Calculated properties

RbTmSeS (space group R3m, no. 160) by r2SCAN+rVV10 → electron DOS effective mass 1.3 m0, effective density of states for electrons at T = 300 K 3.7e+19 per cm³, gap to the next-higher conduction band 2.46 eV, valence-band hole effective mass 0.78 m0, density of states effective mass of holes 1.6 m0, effective valence band density of states (300 K) 5.2e+19 per cm³
C30H32N2 (space group P-1) by r2SCAN + spin-orbit coupling → electronic band gap at the r2SCAN+SOC level 3.59 eV
Ba2BiZnS5 (space group Cmc21) by r2SCAN+rVV10 → principal component of the electric field gradient at the bismuth site -19.8 ×10²¹ V/m², Bi quadrupolar asymmetry parameter ηQ 0.11, magnitude of e²qQ/h at the Bi site 203 MHz, position of the highest-frequency peak in the bismuth NQR spectrum 33.7 MHz, principal component of the electric field gradient at the zinc site 4.26 ×10²¹ V/m², Zn quadrupolar asymmetry parameter ηQ 0.28
NaTlHg2Cl8 (space group P-1) by r2SCAN+rVV10 → E_hull 23 meV atom⁻¹, atomization energy per atom 2.36 eV per atom, mass per unit volume 4.73 g/cc, SOC-corrected formation energy -1.059 eV per atom
C5H4BrCl2CuN (space group C2/c, no. 15) by HSE06 → calculated VBM–CBM gap 3.11 eV
CeAsSe (space group Pnma, no. 62) by r²SCAN → interband part of Im ε(ω) at a photon energy of 0.5 eV 6.9, interband part of Im ε(ω) at a photon energy of 0.75 eV 3.4, interband part of Im ε(ω) at a photon energy of 1 eV 2.1, interband part of Im ε(ω) at a photon energy of 1.25 eV 2.2, interband part of Im ε(ω) at a photon energy of 1.5 eV 3.3, interband part of Im ε(ω) at a photon energy of 2 eV 7.9
Gd4B4O11F2 (space group C2/c, no. 15) by r2SCAN shifted to the HSE06 gap → direct optical absorption onset E_onset at 1 μm⁻¹ 7.25 eV, calculated blueshift of the absorption onset from the bandgap 0.16 eV, direct optical absorption onset E_onset at 10 μm⁻¹ 7.48 eV, absorption coefficient at 589 nm from direct transitions 0.00 per μm, ideal solar conversion efficiency of a 0.5 micron thick PV cell without phonon-assisted absorption 0.0 %
Ti2Te3 (space group C2/m, no. 12) by r²SCAN → elastic stiffness constant C46 -9.5 GPa
C9H8O4S (space group P-1, no. 2) by HSE06 → calculated smallest direct band-gap energy Eg,dir 3.33 eV, calculated fundamental gap including spin–orbit effects 3.33 eV
Cs2AuCl (space group Cmcm, no. 63) by r2SCAN+rVV10 → E_hull 34 meV atom⁻¹, atomization energy per atom 2.97 eV per atom, mass per unit volume 5.14 g/cc, SOC-corrected formation energy -1.276 eV per atom
La2Rh3IrSi4 (space group P-4m2, no. 115) by r²SCAN → product of resistivity and electron mean free path along the least favourable axis 34.9 ×10⁻¹⁶ Ω m²
La2Pt3AlSi4 (space group P-4m2, no. 115) by r²SCAN → mean interband ε″ (800–2500 nm) 24
linnaeite (Co3S4) by r²SCAN → principal component of the electric field gradient at the sulfur site 0.84 ×10²¹ V/m², S quadrupolar asymmetry parameter ηQ 0.00, magnitude of e²qQ/h at the S site 1.41 MHz, position of the highest-frequency peak in the sulfur NQR spectrum 0.706 MHz
YAu (space group Cmcm, no. 63) by r²SCAN → reflectivity at 450 nm 47 %, reflectivity at 550 nm 61 %, reflectivity at 633 nm 63 %, reflectivity at 650 nm 64 %
3R-Pr5Ni19 by r²SCAN → mean atoms-in-molecules (AIM) charge on Pr 1.40 e, mean atoms-in-molecules (AIM) charge on Ni -0.37 e
Pt3GaO8 (space group R-3m, no. 166) by r2SCAN+rVV10 → mean atoms-in-molecules (AIM) charge on Pt 1.68 e, mean atoms-in-molecules (AIM) charge on Ga 1.95 e, mean atoms-in-molecules (AIM) charge on O -0.87 e
La4CoBi (space group C2/m, no. 12) by r²SCAN → position of the reflectivity dip 480 nm, R at the reflectance dip 48 %
SrBiSb (space group Cmcm) by r2SCAN+rVV10 → DOS at EF with SOC 0.30 per eV per atom
LaY2AlN (space group P4/mmm) by r²SCAN → Al 3p electron count per atom (filled states) 2.4, occupied Al 3p band center relative to the Fermi level -1.49 eV, N 2p electron count per atom (filled states) 4.0, occupied N 2p band center relative to the Fermi level -3.62 eV
Sc2NbN3 (space group Pnma) by r²SCAN → shortest Nb–N distance 2.20 Å, shortest Sc–N distance 2.22 Å
Ca2Ni3Ge2 (space group C2/m, no. 12) by r²SCAN → g(EF) 0.45 per eV per atom
Y5Au2 (space group C2/c, no. 15) by r²SCAN → shortest Y–Au distance 2.88 Å
ordered In0.2Ga0.8 (space group Fmmm, no. 69) by r²SCAN → unscreened free-electron (Drude) plasma energy 10.79 eV, lowest of the three principal unscreened plasma energies 10.31 eV, lowest plasmon energy 12.95 eV, LSPR quality factor −ε′/ε″ (λ = 633 nm) 2.4, solar absorptance αs (opaque) 9 %, visible transmittance T_vis at a film thickness of 10 nm 9 %
RaSr4Se5 (space group C2/m, no. 12) by r2SCAN+rVV10 → mean atoms-in-molecules (AIM) charge on Ra 1.44 e, mean atoms-in-molecules (AIM) charge on Sr 1.51 e, mean atoms-in-molecules (AIM) charge on Se -1.50 e